DFT results

According to a collision-limit estimate on ωB97M-V//PBE0-D3(BJ), the gas-phase reaction In(NEtMe) → In + NEtMe (remark: not checked against measurements; spin-orbit coupling is treated only roughly) has a log10 of an upper bound on the high-pressure rate constant in s⁻¹ at 200 °C of -9.7, a log10 of an upper bound on the high-pressure rate constant in s⁻¹ at 300 °C of -5.1 and a log10 of an upper bound on the high-pressure rate constant in s⁻¹ at 400 °C of -1.9. According to r2SCAN+rVV10, a free-standing (111) film of 8 cation layers cut from monoclinic (P21/c) HfO2 (in-plane lattice relaxed, with areas as cut, bare) (remark: not checked against measurements) has an effective CN in cation plane 1, numbered from the surface inward and averaged over both faces of 5.6, an effective CN in cation plane 2, numbered from the surface inward and averaged over both faces of 6.7, an effective CN in cation plane 3, numbered from the surface inward and averaged over both faces of 6.7 and an effective CN in cation plane 4, numbered from the surface inward and averaged over both faces of 6.7. At the transition-state theory on r2SCAN+rVV10 (no better than guessing on published processes) level, the initial uptake of (2,4-dimethylpentadienyl)(ethylcyclopentadienyl)ruthenium after the inhibitor pyridine (100 Pa; a full layer wherever it stays) on bare TiN(100) versus amorphous SiO2 with 4.1 OH per nm² (P_prec = 10 Pa) (remark: this method missed its lab check on sticking probabilities; first steps on ideal surfaces, not a film's selectivity; one patch of a glass that a learned potential made; the slab has a lower form; this approach missed its lab check on selectivity; uptake on SiO2 is rough; uptake on TiN(100) may be too low) shows a log₁₀ of the uptake selectivity ratio, TiN(100) over SiO2, at 250 °C of -64.3 and a log₁₀ of the uptake selectivity ratio, TiN(100) over SiO2, at 350 °C of -55.0. According to rev-vdW-DF2, Ti(NH3)F4* → Ti(NH2)(HF)F3* on N/Ti-terminated TiN(100) (remark: this method missed its lab check) has an energy barrier for the surface reaction from the adsorbed initial state of 1.48 eV. According to RPBE//rev-vdW-DF2, the reaction cyclo[CH2CH2CH2CHCH]* → cyclo[CH2CH2CHCHCH]* + H* on Si-terminated Mo3Si(110) (remark: not checked against measurements) has a ΔE of reaction with adsorbates at infinite separation of 0.35 eV. According to r2SCAN + Boltzmann transport with a constant mean free path, Mg3Pd (P63/mmc, hexagonal) (r2SCAN lattice parameters and atomic positions) (remark: this method missed its lab check; a component's sign depends on the scattering that is assumed; the bands' parts of the mean Hall coefficient nearly cancel, so unequal scattering could change even its sign) has an ordinary low-field Hall coefficient RH for B ∥ a at 295 K (negative for electrons) of -0.212 ×10⁻¹⁰ m³/C, an ordinary Hall resistivity per unit field ρH/B at 295 K for weak B along c (negative for electron-like conduction) of 0.646 ×10⁻¹⁰ m³/C and a direction-averaged ordinary low-field Hall coefficient RH at 295 K (negative for electrons) of 0.074 ×10⁻¹⁰ m³/C. At the r2SCAN+rVV10 with HSE06 band edges level, interstitial B in Ge4Se3S (P-1) (an ordered alloy) (remark: a lower state may be missing; a charge may not be stable; such peaks were too low in GaN) shows a peak emission energy Eem for hole capture at charge -2 (if radiative) of 0.64 eV. According to a collision-limit estimate on ωB97M-V//PBE0-D3(BJ), the gas-phase reaction SbPhCl2 → SbCl2 + Ph (remark: not checked against measurements) has a log10 of an upper bound on the high-pressure rate constant in s⁻¹ at 200 °C of -12.2, a log10 of an upper bound on the high-pressure rate constant in s⁻¹ at 300 °C of -6.7 and a log10 of an upper bound on the high-pressure rate constant in s⁻¹ at 400 °C of -2.8.